Within RPBE on r2SCAN geometries, an Ag atom dissolved interstitially in amorphous TiSi (initial guess: largest voids, structure relaxed, mean across sites) (remark: not checked against measurements; a learned potential made the glass) is found to have a solution energy with bulk silver as the reference state of 1.19 eV.
H2SO4-mediated Si–N bond cleavage in the SiF3-NHSiH3 cluster model of SiN_x in water (associative reaction path, 1 M etchant as a preformed complex, 3 added explicit waters) was studied in r2SCAN-D4/SMD//B3LYP-D4 (remark: this method missed its lab check; the change with temperature is unreliable; rough, as its top isn't a saddle; ωB97M-V's Si-N barriers are far below those from measured etch rates), where its log10 of the per-bond transition state theory rate in s⁻¹ at 80 °C with 1 M preformed etchant complex equals 5.3 and its log10 of the per-bond transition state theory rate in s⁻¹ at 160 °C with 1 M preformed etchant complex equals 4.9.
the gas-phase reaction e + Lu(OH)2 → OH⁺ + Lu(OH) + 2e was studied in PBE0-D3(BJ)//ωB97X-D3(BJ) (remark: not checked against measurements), where its thermochemical threshold at 0 K equals 17.45 eV.
Within B3LYP-D4/C-PCM, Si(OH)F2-F in aqueous solution (initial state, bond at the dash not yet attacked) is found to have a Si(central)–F(leaving) bond length of 1.582 Å.
the reaction AlHI* → AlH* + I* on Al/Ni-terminated NiAl(110) was studied in rev-vdW-DF2, where its d(Al–I) at the transition state for the bond being cleaved equals 2.85 Å, its magnitude of the imaginary frequency at the transition state in the rigid-slab approximation equals 14 cm^-1, its q_Bader(ads) at the TS equals 0.38 e and its ZPE difference between transition state and initial state equals -0.01 eV.
gaseous NF2Br (name: bromodifluoroamine) was studied in CCSD(T)//ωB97X-D3(BJ), where its ionisation energy (vertical) equals 11.53 eV.
Within r²SCAN, a Ga atom (bonded to 5 O at 1.88 to 2.09 Å) in amorphous In-Ga-Zn-O (In:Ga:Zn = 3:1:2) (defect-free quenched configuration #1) (remark: such values missed their lab check; a learned potential made the glass) is found to have a NQCC C_Q for Ga-71 of -18.5 MHz and an EFG tensor asymmetry of 0.18.
gaseous GaCl2(OPh)⁺ (doublet, cation of: dichloro(phenoxo)gallium) was studied in ωB97X-D3(BJ), where its shortest Ga–Cl bond length (central atom to ligand) equals 2.067 Å, its center-to-ligand d_max(Ga–Cl) equals 2.081 Å, its distance between Ga and O equals 1.864 Å, its angle between two Ga–Cl bonds equals 135 degrees, its minimum bond angle θ(Cl–Ga–O) equals 111 degrees and its maximum Cl–Ga–O valence angle equals 114 degrees.